{"compound": "Cu2Sn2AsP2Sb", "space_group": "C2, no. 5", "method": "r²SCAN", "mean distance from P to its 2 nearest neighbours [Å]": 2.256, "mean distance from As to its 2 nearest neighbours [Å]": 2.379}
{"compound": "Ba2Ge2As3P", "space_group": "C2, no. 5", "method": "r²SCAN", "mean distance from P to its 2 nearest neighbours [Å]": 2.332, "mean distance from As to its 2 nearest neighbours [Å]": 2.439}
{"compound": "Sr2As3P3", "space_group": "Cm, no. 8", "method": "r²SCAN", "mean distance from P to its 2 nearest neighbours [Å]": 2.336, "mean distance from As to its 2 nearest neighbours [Å]": 2.336}
{"compound": "Rb2Na2Cu2SbP", "space_group": "Pm, no. 6", "method": "GGA-PBEsol", "mean distance from P to its 2 nearest neighbours [Å]": 2.201, "mean distance from Sb to its 2 nearest neighbours [Å]": 2.514}